{"formula": "Te₇O₆F₃₀", "sg": "R3̄", "case": "As_Te", "xc": "the study of a defect (r2SCAN+rVV10, along one configuration coordinate)", "FWHM of the defect emission band at room temperature [eV]": 0.71, "HR factor of the defect": 26.4}
{"formula": "In₄CdNi", "sg": "I4/mcm", "case": "(1 0 3)-oriented surface, non-spin-polarized", "xc": "r²SCAN", "remark": "perhaps lowered by a distortion", "surface energy per unit area [J/m2]": 0.59}